r²SCAN+rVV10 gives AlGaNAs (Pmm2) (ε_biax = +2.25% in the (001) plane) a density of electronic states g(E) within roughly 0.2 eV on either side of the Fermi level of 0.093 states/eV per atom.
DFT (r2SCAN) gives Au₂Hf (I4/mmm) a density of electronic states g(E) within roughly 0.2 eV on either side of the Fermi level of 0.473 states/eV per atom and an average v_F of 3.266 10⁵ m/s.
DFT (PBE) predicts that NbRuSr₂O₆ (I4/m) (+1.6% (001) biaxial strain, out-of-plane dimension fixed) has a density of electronic states g(E) within roughly 0.2 eV on either side of the Fermi level of 0.323 states/eV per atom, a spin polarisation in the vicinity of the Fermi level of -83.11 % and a largest local magnetic moment (spin contribution) of 0.798 Bohr magnetons.
revPBE predicts that Mg₄N (Pm3̄m) has a density of electronic states g(E) within roughly 0.2 eV on either side of the Fermi level of 0.382 states/eV per atom, an isotropic shear modulus μ (Hill approximation) of 38.88 GPa, an aggregate Young's modulus Y (VRH) of 95.82 GPa, a stiffness matrix element C11 of 93.83 GPa, a stiffness matrix element C12 of 42.58 GPa and a stiffness matrix element C44 of 51.42 GPa.
DFT (PBEsol) predicts that δ-tantalum(III) nitride (Fm3̄m) (remark: doubtful) has a density of electronic states g(E) within roughly 0.2 eV on either side of the Fermi level of 0.366 states/eV per atom.
DFT (r2SCAN) gives Ti2Ag (I4/mmm) a density of electronic states g(E) within roughly 0.2 eV on either side of the Fermi level of 0.592 states/eV per atom and an average v_F of 3.594 10⁵ m/s.
WC predicts that Au3Ag2Sn (C2/m) (on the lattice of Au3In2Sn) (remark: doubtful) has a density of electronic states g(E) within roughly 0.2 eV on either side of the Fermi level of 0.303 states/eV per atom.
DFT (PBE) gives AlPtMo₆ (Pm3̄) (uniaxially strained by +2% along [001]) (remark: doubtful) a density of electronic states g(E) within roughly 0.2 eV on either side of the Fermi level of 0.618 states/eV per atom.